{"formula": "Sc3S4", "sg": "Cmmm", "case": "wavelength: 1064, thickness: 10", "xc": "DFT-PBEsol", "polarization-dependent reflectance difference (1064 nm) [points]": 69}
{"formula": "K3C4S", "sg": "P3m1", "xc": "r2SCAN+rVV10", "polarization-dependent reflectance difference (1064 nm) [points]": 47}
{"formula": "Na3SnBi2", "sg": "Pmma", "xc": "r2SCAN+rVV10", "polarization-dependent reflectance difference (1064 nm) [points]": 34}
{"formula": "Mg3Zr4N7", "sg": "C2/m", "xc": "r2SCAN+rVV10", "polarization-dependent reflectance difference (1064 nm) [points]": 33}